Calculated properties

| compound | space group | case | functional | remark | result |
|---|---|---|---|---|---|
| indium monoselenide | P63/mmc | wurtzite input cell | LDA | - | electronic DOS in a window of about ±0.2 eV centered on the Fermi energy 0.516 states/eV per atom; average Fermi velocity 5.986 10⁵ m/s |
| Ta2Ni3 | P4/nmm | (001) biaxial strain, ε = +0.5% | OFR2 | - | electronic DOS in a window of about ±0.2 eV centered on the Fermi energy 0.479 states/eV per atom |
| Co5Al | P4/mmm | with the lattice vectors of Pt5Al | r2SCAN | - | electronic DOS in a window of about ±0.2 eV centered on the Fermi energy 0.777 states/eV per atom; spin polarization near EF -55.52 %; largest on-site spin moment 2.067 μB |
| ScV2 | P6/mmm | - | r2SCAN | - | electronic DOS in a window of about ±0.2 eV centered on the Fermi energy 0.809 states/eV per atom; average Fermi velocity 3.193 10⁵ m/s |
| HfNb3Si2Ge2 | Pm | +1.2% shear strain between [001] and [010] | LAK | - | electronic DOS in a window of about ±0.2 eV centered on the Fermi energy 0.503 states/eV per atom |
| LaY2B6 | R-3m | (0001) plane strained biaxially by +3%, remaining dimensions unchanged | mBEEF | - | electronic DOS in a window of about ±0.2 eV centered on the Fermi energy 0.425 states/eV per atom; average in-plane normal stress (+ tensile, − compressive) 6.659 GPa |
| V5CuC2 | Immm | with the lattice vectors of V5AuC2 | BEEF-vdW | - | electronic DOS in a window of about ±0.2 eV centered on the Fermi energy 0.771 states/eV per atom |
| YIrGe2 | Cmcm | at 9 GPa | v2-sregTM | - | electronic DOS in a window of about ±0.2 eV centered on the Fermi energy 0.400 states/eV per atom |
| lanthanum monogermanide | Cmcm | - | MS-PBEl | - | electronic DOS in a window of about ±0.2 eV centered on the Fermi energy 0.861 states/eV per atom; average Fermi velocity 3.149 10⁵ m/s |
| Hf2TaS2Se4 | P3m1 | +1.6% uniaxial strain along [0001] | LAK | - | electronic DOS in a window of about ±0.2 eV centered on the Fermi energy 0.290 states/eV per atom |
| L12 PdCu3 | Pm-3m | uniaxially strained by -0.75% along [110] | OFR2 | doubtful: the k-mesh, or the interpolation on it, may be too coarse | electronic DOS in a window of about ±0.2 eV centered on the Fermi energy 0.380 states/eV per atom; average Fermi velocity 6.948 10⁵ m/s |
| Mn3Pb | Pm-3m | - | r2SCAN+rVV10 | not the ground state | electronic DOS in a window of about ±0.2 eV centered on the Fermi energy 1.139 states/eV per atom; average Fermi velocity 3.152 10⁵ m/s; spin polarization near EF -69.41 %; largest on-site spin moment 3.900 μB |
| Cu3SbTe4 | I-42m | - | MS-B86bl | - | electronic DOS in a window of about ±0.2 eV centered on the Fermi energy 0.323 states/eV per atom |
| VTaSiC3 | P3m1 | uniaxially strained by -0.5% along [1-100] | v2-sregTM | - | electronic DOS in a window of about ±0.2 eV centered on the Fermi energy 0.467 states/eV per atom |
| nickel dioxide | Fm-3m | - | LDA | - | electronic DOS in a window of about ±0.2 eV centered on the Fermi energy 0.722 states/eV per atom; average Fermi velocity 2.767 10⁵ m/s; energy per atom referenced to the P-3m1 structure 423.8 meV/atom |
| Zr2PtNiSi4 | Pm | - | PBEsol | - | electronic DOS in a window of about ±0.2 eV centered on the Fermi energy 0.536 states/eV per atom |
| ordered LaGe0.25Si0.75 | Pmm2 | (001) biaxial strain, ε = +0.75% | HISS | - | electronic DOS in a window of about ±0.2 eV centered on the Fermi energy 0.641 states/eV per atom; E(ε) − E(0) 1.556 meV/atom; average in-plane normal stress (+ tensile, − compressive) 1.291 GPa |
| BaPtCdGa2 | I-4m2 | - | LDA | - | electronic DOS in a window of about ±0.2 eV centered on the Fermi energy 0.655 states/eV per atom |
| ordered SrMg0.5Hg1.5 | Cm | with the lattice vectors of Sr2MgIn3 | GAM | - | electronic DOS in a window of about ±0.2 eV centered on the Fermi energy 0.730 states/eV per atom |
| Hf2Rh | I4/mmm | on the lattice of Ti2Rh | WC | - | electronic DOS in a window of about ±0.2 eV centered on the Fermi energy 0.546 states/eV per atom; average Fermi velocity 4.378 10⁵ m/s |
| CrN | P63/mmc | -3% uniaxial strain along [1-100] | PBEsol | - | electronic DOS in a window of about ±0.2 eV centered on the Fermi energy 0.640 states/eV per atom; E(ε) − E(0) 13.75 meV/atom; uniaxial stress (+ tensile, − compressive) -19.18 GPa |
| PdCoNi4 | Pmmm | - | r2SCAN | - | electronic DOS in a window of about ±0.2 eV centered on the Fermi energy 1.097 states/eV per atom; spin polarization near EF -74.44 %; largest on-site spin moment 2.017 μB |
| UCo5Si3 | P4/mmm | - | PBEsol+SOC | - | electronic DOS in a window of about ±0.2 eV centered on the Fermi energy 1.848 states/eV per atom; largest on-site spin moment 0.647 μB; maximum absolute m_orb over all atomic sites 0.093 μB |
| CrMnPt6 | P4/mmm | +2% biaxial strain in the (110) plane | LAK | - | electronic DOS in a window of about ±0.2 eV centered on the Fermi energy 0.826 states/eV per atom; spin polarization near EF 40.55 %; largest on-site spin moment 4.122 μB |
| Sc5BiSe4 | Immm | (001) biaxial strain, ε = +0.5% | optB88-vdW | - | electronic DOS in a window of about ±0.2 eV centered on the Fermi energy 0.594 states/eV per atom |
| La2Ir4GaGe3 | P-4m2 | - | TASK | - | electronic DOS in a window of about ±0.2 eV centered on the Fermi energy 0.542 states/eV per atom |
| Hf2AlN | R-3m | - | mBEEF | - | electronic DOS in a window of about ±0.2 eV centered on the Fermi energy 0.330 states/eV per atom; average Fermi velocity 5.236 10⁵ m/s |
| TaZrSTe3 | P3m1 | - | rev-vdW-DF2 | - | electronic DOS in a window of about ±0.2 eV centered on the Fermi energy 0.657 states/eV per atom; GH 22.07 GPa; E_VRH 54.62 GPa; C11 94.40 GPa; C12 24.17 GPa; C13 14.62 GPa |
| Cu2In5 | C2/m | - | LDA | - | electronic DOS in a window of about ±0.2 eV centered on the Fermi energy 0.405 states/eV per atom |
| Zr4TiMg5 | P4/mmm | +1% biaxial strain in the (001) plane | TASK | - | electronic DOS in a window of about ±0.2 eV centered on the Fermi energy 0.533 states/eV per atom |
| Zr4C2NO | R-3m | - | MS2 | - | electronic DOS in a window of about ±0.2 eV centered on the Fermi energy 0.325 states/eV per atom |
| Nb3ZrBi2P2 | P3m1 | - | PBEsol | - | electronic DOS in a window of about ±0.2 eV centered on the Fermi energy 0.563 states/eV per atom; GH 58.12 GPa; E_VRH 152.1 GPa; C11 187.2 GPa; C12 90.49 GPa; C13 115.2 GPa |